At the r2SCAN level, ScAuAl4Ge2 (R-3m, no. 166) shows a 400–700 nm absorption cross section per volume of a sphere in water in the small-particle limit of 11 μm²/μm³ and a 700–1350 nm absorption cross section per volume of a sphere in water in the small-particle limit of 5.3 μm²/μm³. According to r2SCAN, TiTaCuAu (P4mm, no. 99) has a 400–700 nm absorption cross section per volume of a sphere in water in the small-particle limit of 11 μm²/μm³ and a 700–1350 nm absorption cross section per volume of a sphere in water in the small-particle limit of 4.2 μm²/μm³. According to r2SCAN, Y3Ni2Si3 (Cmcm, no. 63) has a 400–700 nm absorption cross section per volume of a sphere in water in the small-particle limit of 15 μm²/μm³ and a 700–1350 nm absorption cross section per volume of a sphere in water in the small-particle limit of 6.1 μm²/μm³. According to r2SCAN, Ti3Fe5 (P4/mmm) has a 400–700 nm absorption cross section per volume of a sphere in water in the small-particle limit of 11 μm²/μm³ and a 700–1350 nm absorption cross section per volume of a sphere in water in the small-particle limit of 5.7 μm²/μm³. According to r2SCAN, Sr2AgAu4Si3 (P-4m2, no. 115) has a 400–700 nm absorption cross section per volume of a sphere in water in the small-particle limit of 22 μm²/μm³ and a 700–1350 nm absorption cross section per volume of a sphere in water in the small-particle limit of 7.6 μm²/μm³. According to r2SCAN, L10 martensite Ni2FeGa has a 400–700 nm absorption cross section per volume of a sphere in water in the small-particle limit of 15 μm²/μm³ and a 700–1350 nm absorption cross section per volume of a sphere in water in the small-particle limit of 8.0 μm²/μm³. According to r2SCAN, Sr2Pd3ZnAl4 (P-4m2, no. 115) has a 400–700 nm absorption cross section per volume of a sphere in water in the small-particle limit of 32 μm²/μm³ and a 700–1350 nm absorption cross section per volume of a sphere in water in the small-particle limit of 3.9 μm²/μm³. According to r2SCAN, V4GaC2P (P-6m2, no. 187) has a 400–700 nm absorption cross section per volume of a sphere in water in the small-particle limit of 12 μm²/μm³ and a 700–1350 nm absorption cross section per volume of a sphere in water in the small-particle limit of 4.4 μm²/μm³. According to r2SCAN, La6Zn5Si (Cmmm, no. 65) has a 400–700 nm absorption cross section per volume of a sphere in water in the small-particle limit of 18 μm²/μm³ and a 700–1350 nm absorption cross section per volume of a sphere in water in the small-particle limit of 4.4 μm²/μm³. According to r2SCAN, LaCo2P2 (P4/nmm, no. 129) has a 400–700 nm absorption cross section per volume of a sphere in water in the small-particle limit of 16 μm²/μm³ and a 700–1350 nm absorption cross section per volume of a sphere in water in the small-particle limit of 8.1 μm²/μm³. At the r2SCAN level, Sr3Mg11 (Immm, no. 71) shows a 400–700 nm absorption cross section per volume of a sphere in water in the small-particle limit of 20 μm²/μm³ and a 700–1350 nm absorption cross section per volume of a sphere in water in the small-particle limit of 3.3 μm²/μm³. According to r2SCAN, Li8PbSn2 (R-3m) has a 400–700 nm absorption cross section per volume of a sphere in water in the small-particle limit of 14 μm²/μm³ and a 700–1350 nm absorption cross section per volume of a sphere in water in the small-particle limit of 13 μm²/μm³. At the r2SCAN level, TiNbCu2Si4 (P4mm, no. 99) shows a 400–700 nm absorption cross section per volume of a sphere in water in the small-particle limit of 10 μm²/μm³ and a 700–1350 nm absorption cross section per volume of a sphere in water in the small-particle limit of 3.3 μm²/μm³. According to r²SCAN+rVV10, Sr4AlSb4 (P42/nmc, no. 137) has a 400–700 nm absorption cross section per volume of a sphere in water in the small-particle limit of 8.6 μm²/μm³ and a 700–1350 nm absorption cross section per volume of a sphere in water in the small-particle limit of 5.4 μm²/μm³. According to r2SCAN, NbMnIr2 (P4/mmm, no. 123) has a 400–700 nm absorption cross section per volume of a sphere in water in the small-particle limit of 7.4 μm²/μm³ and a 700–1350 nm absorption cross section per volume of a sphere in water in the small-particle limit of 3.6 μm²/μm³. At the r2SCAN level, Hf3Rh4Zn (R-3m, no. 166) shows a 400–700 nm absorption cross section per volume of a sphere in water in the small-particle limit of 12 μm²/μm³ and a 700–1350 nm absorption cross section per volume of a sphere in water in the small-particle limit of 9.5 μm²/μm³. At the r2SCAN level, MgAu2Al (P4/mmm) shows a 400–700 nm absorption cross section per volume of a sphere in water in the small-particle limit of 7.9 μm²/μm³ and a 700–1350 nm absorption cross section per volume of a sphere in water in the small-particle limit of 2.3 μm²/μm³. At the r2SCAN level, Y4SeS3 (P63/mmc, no. 194) shows a 400–700 nm absorption cross section per volume of a sphere in water in the small-particle limit of 54 μm²/μm³ and a 700–1350 nm absorption cross section per volume of a sphere in water in the small-particle limit of 4.7 μm²/μm³. At the r2SCAN level, Pd3ZnIn3 (R-3m) shows a 400–700 nm absorption cross section per volume of a sphere in water in the small-particle limit of 31 μm²/μm³ and a 700–1350 nm absorption cross section per volume of a sphere in water in the small-particle limit of 2.4 μm²/μm³. At the r2SCAN level, Ag2AuSb (I4/mmm, no. 139) shows a 400–700 nm absorption cross section per volume of a sphere in water in the small-particle limit of 19 μm²/μm³ and a 700–1350 nm absorption cross section per volume of a sphere in water in the small-particle limit of 2.9 μm²/μm³. At the r2SCAN level, LaMg2Ga4 (Immm, no. 71) shows a 400–700 nm absorption cross section per volume of a sphere in water in the small-particle limit of 13 μm²/μm³ and a 700–1350 nm absorption cross section per volume of a sphere in water in the small-particle limit of 5.7 μm²/μm³. At the r2SCAN level, LaIr4Ge6 (I-42m) shows a 400–700 nm absorption cross section per volume of a sphere in water in the small-particle limit of 7.6 μm²/μm³ and a 700–1350 nm absorption cross section per volume of a sphere in water in the small-particle limit of 4.3 μm²/μm³. According to r²SCAN+rVV10, CsUSeS (R3m, no. 160) has a 400–700 nm absorption cross section per volume of a sphere in water in the small-particle limit of 3.0 μm²/μm³ and a 700–1350 nm absorption cross section per volume of a sphere in water in the small-particle limit of 8.2 μm²/μm³. At the r2SCAN level, Ti2NbGa (Cmcm, no. 63) shows a 400–700 nm absorption cross section per volume of a sphere in water in the small-particle limit of 12 μm²/μm³ and a 700–1350 nm absorption cross section per volume of a sphere in water in the small-particle limit of 4.9 μm²/μm³.